First-principles data

compound, symmetry, system, method, remark, surface formation energy [J m⁻²]
Cr2SbTe (11-20), "P-6m2, hexagonal", 8.0 Å thick, DFT-LDA, doubtful: it includes the strain energy of another functional's geometry, 1.1